{"formula": "diamond cubic silicon", "case": "Ge-Cr pair (Ge_Si–Cr_i), charge +1, spin 5/2, about C2v symmetry, nucleus: Ge with 4 Si at 2.39 to 2.47 Å and 1 Cr at 2.78 Å, part of the defect, 2.78 Å from the atom with the most spin", "xc": "HSE06", "Voronoi atomic spin population ρ [electrons]": 0.046, "p-orbital spin population in the atom's PAW sphere [electrons]": 0.010, "integrated d spin density inside the atomic PAW sphere [electrons]": 0.004}